Simulation summary

Crystal & Case & Functional & Remark & Absolute IR intensity A per cell (E-field perpendicular to the surface) [km/mol] \\
\hline
α-cristobalite SiO2(101) surface with 4.9 single silanol groups per nm² & band of the O-H stretch of weakly hydrogen-bonded OH bonded to Si (the lower in wavenumber of 2 such; one mode per cell) at the reacting site before the step O-HfCl3* + O → O-HfOCl2* + Cl (earlier: HfCl4 binds at O-H and loses Cl as HCl), 1.6 nm² cell & r2SCAN+rVV10 & not checked against measurements & 15 \\
Si(100)-(2×1), with one H on each dimer atom & band of the bend of BH bonded to B and Si (mixed with the torsion of BH2 bonded to B; wag of BH2 bonded to B; the lower in wavenumber of 2 such; one mode per cell) at the reacting site after the step Si-H* + B2H6 → Si-B2H5* + H2, 1.2 nm² cell & PBEsol & not checked against measurements; the product may have lower forms & 0.1 \\